{"compound": "NiGaAl", "space_group": "F-43m", "system": "(110) surface, no spin", "method": "r²SCAN", "work function [eV]": 4.62}